Calculated properties

tetragonal Fe2CoPd (P4/mmm) | DFT-PBE | total magnetic moment per atom 1.95 μB per atom
α-PbO2-type germanium dioxide, O_i^0 defect, 24-atom supercell, O-rich conditions | PBE+D3 (remark: doubtful: it includes the strain energy of another functional's geometry) | formation energy 4.56 eV
tetragonal ordered In0.25Ga0.25Al0.5Sb (P-4m2) | MACE-MPA-0+D3(BJ) (machine-learned potential) | formation energy -0.08 eV per atom
cubic Rh (rhodium) (Fm-3m), (001)-oriented surface, 15.2 Å thick film | DFT-PBE (remark: doubtful: it includes the strain energy of another functional's geometry) | surface formation energy 2.35 J m-2
CaMgGe2Si2 (R3m) | DFT (r2SCAN) | electronic density of states near the Fermi level (within about 0.2 eV) 0.163 states/eV per atom
orthorhombic CsSrBr3 (cesium strontium bromide) (Pnma), (100)-oriented surface, 16.8 Å thick film | DFT-PBEsol | surface formation energy 0.22 J m-2
monoclinic Hf3CN2 (C2/c), F_N defect (site 1 of 2), 1 out of 12 | r2SCAN+D3(BJ)-ATM (remark: doubtful: it includes the strain energy of another functional's geometry) | substitution energy E_sub 0.72 eV
zinc-blende copper(I) chloride | GFN1-xTB (tight binding) | longitudinal wave velocity of the polycrystalline aggregate 4.411 km/s | transverse acoustic velocity v_T in polycrystalline form 1.792 km/s | Debye characteristic temperature from elastic data 219.3 K [experiment: longitudinal speed of sound = 3.512 km/s (zincblende, Hill average from single-crystal stiffnesses, ultrasonic pulse), transverse speed of sound = 1.456 km/s (zincblende, Hill average from single-crystal stiffnesses, ultrasonic pulse), Debye temperature = 240 K (sphalerite, 300 K)]